Formula & Symmetry & Theory & Remark & E$_{mix}$ (ref. ScPb$_2$NbO$_6$ and ScPb$_2$BiO$_6$, both Amm2) [meV/atom] \\
\hline
orthorhombic Sc$_2$Pb$_4$NbBiO$_{12}$ & Pmm2 & B3LYP & doubtful: it includes the strain energy of another functional's geometry & 6.813 \\